First-principles data

compound  functional  remark  rate constant k(25 °C) per path for descent of the step by hopping [s⁻¹]  rate constant k(100 °C) per path for descent of the step by hopping [s⁻¹]  rate constant k(250 °C) per path for descent of the step by hopping [s⁻¹]  rate constant k(400 °C) per path for descent of the step by hopping [s⁻¹]
single Rh adatom at a B-type step on Rh(111) with 50% Ag in the edge row, at every other site  transition-state theory on r2SCAN+rVV10 with PBEsol's prefactor  this method missed its lab check on barriers; the adatom is metastable, as it's lower once it enters or rearranges the surface; the slab's magnetism may be an artefact; the added element's arrangement is assumed  4.1e-10  1e-05  1.0  600